Simulation summary

Q: What does r2SCAN ΔSCF give for a Ga atom (with a share of the trapped electrons; neighbours O at 1.85, 1.86 and 1.93 Å; nearest metal In at 2.73 Å; 1.71 Å from the defect) at an O vacancy (charge 0; the missing O was bonded to 2 In and 1 Ga; nearest metals In at 1.4 Å, Ga at 1.7 Å, In at 2.2 Å, Ga at 3.7 Å and Ga at 3.7 Å) in non-crystalline InGaZnO4 (remark: not checked against measurements; a learned potential made the glass)?
A: The EB(Ga 2p) − ⟨EB(Ga 2p, defect-free film)⟩ is -0.03 eV.